Formula & Case & Theory & Remark & Site-projected s spin magnetisation (PAW sphere) [electrons] & p-electron spin moment of the atom within its PAW sphere [electrons] & l = 2 spin population in the atom's PAW augmentation sphere [electrons] \\
\hline
reduced-density amorphous InGaZnO4 (ρ = 4.75 g cm⁻³) & Zn atom (neighbours O at 1.86, 1.95, 2.00 and 2.18 Å; nearest metal Ga at 2.86 Å; 4.53 Å from the defect) at interstitial H (charge 0; as H on metal; nearest metals Zn at 1.6 Å, In at 2.1 Å, Zn at 3.2 Å, In at 3.5 Å and Ga at 3.6 Å) & HSE06 on r2SCAN geometries & a learned potential made the glass; the structure isn't a minimum in HSE06; this form is never the stable one in HSE06 & -0.001 & 0.001 & 0.006 \\